First-principles data

[rev-vdW-DF2] BaPdBr6 (space group #149): V/N = 37 Å^3/atom